Simulation summary

a collision-limit estimate on CCSD(T)//PBE0-D3(BJ) gives the gas-phase reaction As(OtBu)3 → As(OtBu)2 + OtBu (remark: not checked against measurements) a log10 of an upper bound on the high-pressure rate constant in s⁻¹ at 200 °C of -15.8, a log10 of an upper bound on the high-pressure rate constant in s⁻¹ at 300 °C of -9.4 and a log10 of an upper bound on the high-pressure rate constant in s⁻¹ at 400 °C of -4.9.
PBE0-D3(BJ) predicts that the gas-phase reaction Ni(CH2CHCH2)2 → NiH(CH2CHCH2) + CH2CCH2 (remark: not checked against measurements) has a heat of reaction, ΔH, at 298 K of 310.0 kJ mol⁻¹ and an entropy of reaction at 298 K and 1 bar of 188 J/(mol K).
B2GP-PLYP-D3(BJ)//ωB97X-D3(BJ) gives the gas-phase dissociation Hf(NH2)(NMe2) → Hf(NMe2) + NH2 (remark: not checked against measurements) a BDE(0 K) of 4.46 eV.
BEEF-vdW on rescaled rev-vdW-DF2 geometries gives a single S-for-Al substitution 2.1 Å under the mixed Al–Ni termination of NiAl(110) (remark: the same calculation in rev-vdW-DF2 missed its lab check on pure metals) a S-for-Al substitutional energy with μ(S) = E(H$_{2}$S, gas) − E(H$_{2}$, gas) and μ(Al) = E(solid Al) per atom of 2.30 eV and a segregation energy E$_{seg}$ with respect to the same type of site at a depth of 4.2 Å (negative if this site is favoured) of -0.28 eV.
r²SCAN predicts that an O atom (bonded to 1 In, 1 Ga and 1 Zn at 1.82 to 2.11 Å) in a-InGaZnO$_{4}$ (low density, 5.24 g/cc) (defect-free, quenched sample 8) (remark: such values missed their lab check; a learned potential made the glass) has a C_Q (e²qQ/h) of ¹⁷O of 4.42 MHz and a quadrupolar asymmetry parameter η$_{Q}$ of 0.51.
RPBE//rev-vdW-DF2 gives the reaction Me-amd* + O* → CH3NC(CH3)NCH2* + OH* on Rh(111) (Me-amd: N,N'-dimethylacetamidinate) an E$_{act}$ vs. separately adsorbed reactants of 1.42 eV.
transition-state theory on optB88-vdW//r2SCAN+rVV10 gives the reaction CH3S* → CH3* + S* at a full inhibitor layer of methanethiol (bound by MeSH → CH3S* + ½ H2; 6.3 per nm²) on bare (0001) face of ruthenium (1.57 nm² cell) (remark: r2SCAN+rVV10 missed its lab check on layers' densities and losses; the products may lie far above their lowest places) a lg(k$_{rev}$/s⁻¹), T = 250 °C of 6.4.
r2SCAN+rVV10 gives an inhibitor layer of (dimethylamino)trimethylsilane (bound by SiMe3(NMe2) + H* → SiC3H9* + C2H7N) on amorphous Ta2O5 with 4.7 OH per nm² (1.27 nm² cell, 0.8 molecules per nm²) (remark: one patch of a glass that a learned potential made; the slab has a lower form) a fraction of surface area covered by the molecules' vdW spheres of 0.23, a largest pinhole diameter of 9.4 Å and a mean height of the topmost atoms of the molecules above the surface of 4.0 Å.
optB88-vdW//rev-vdW-DF2 gives the reaction 13/15 Al3Ta(s) + TaCl5(g) → 5/3 AlCl3(s) + 14/15 Ta2Al(s) (remark: this method missed its lab check, putting depositions too far uphill) an electronic energy change of the reaction, ΔE of -3.05 eV, a free energy change of the reaction at 200 °C, 1 bar of each gas of -1.94 eV, a free energy change of the reaction at 300 °C, 1 bar of each gas of -1.72 eV and a free energy change of the reaction at 400 °C, 1 bar of each gas of -1.50 eV.
LAK on r2SCAN geometries predicts that an O atom (bonded to 3 In and 1 Zn at 1.93 to 2.21 Å) in In-Ga-Zn oxide (amorphous, 5:1:3 metal atomic ratio) (defect-free, quenched sample 1) (remark: such values missed their lab check; a learned potential made the glass) has a C_Q (e²qQ/h) of ¹⁷O of 2.82 MHz.
RPBE + a Boltzmann size-effect model gives Au2Be in I4/mmm (averaged over orientations, single crystal with fully diffuse surfaces) (remark: not checked against measurements; its bulk resistivity comes from a calculation that missed its lab check) a ρ(295 K) of a square wire, w = h = 5 nm of 26.7 μΩ cm, a ρ(295 K) of a square wire, w = h = 10 nm of 17.8 μΩ cm, a ρ(295 K) of a square wire, w = h = 20 nm of 13.3 μΩ cm and a ρ(295 K) of a square wire, w = h = 50 nm of 10.7 μΩ cm.
r2SCAN+rVV10 gives one NH3 molecule in amorphous hydrogenated silicon nitride (SiN:H) with 20 atomic percent hydrogen (simulation cell Si$_{44}$N$_{62}$H$_{26}$) (at one cell's lowest site, centred 0.93 Å from the nearest atom of the undisturbed glass, closest contact N to H 1.89 Å) (remark: not checked against measurements; the glass is a bond-switching model; for the intact gas, which may also react with the glass; counted from a lower form of the glass) a solution energy E$_{sol}$ (gas-phase reference, negative = bound) of -0.62 eV and a zero-point energy correction to the solution energy of 0.09 eV.